According to r²SCAN, ZnTe (F-43m) with Sb replacing 1.56% of the Te atoms (2.8×10²⁰ cm⁻³) (neutral dopants in a periodic supercell, lattice constants fixed at the undoped r2SCAN+rVV10 values, without SOC) (remark: the same calculation in HSE06 missed its lab check; the mass is rough, as the band is strongly mixed) has an optical effective mass of the holes of 0.584 m_e and a unscreened plasma energy of 0.810 eV.